DFT results

Crystal; System; Theory; Remark; Energy of reaction of ½N2 with the oxygen vacancy of charge 0 to give a filled site of charge -1 (Fermi level at the bottom of the conduction band, negative if energetically favourable) [eV]; Energy of reaction of ½N2 with the oxygen vacancy of charge +2 to give a filled site of charge -1 (Fermi level at the bottom of the conduction band, negative if energetically favourable) [eV]
substitutional nitrogen impurity (N_O) in amorphous InGaZnO4; O site, original bond lengths 1.86 Å (Ga), 1.97 Å (Zn), 2.21 Å (In); HSE06 (relaxed in HSE06); "a learned potential made the glass; not checked against measurements, and a related check on crystals missed; one site in one model"; -0.11; -0.33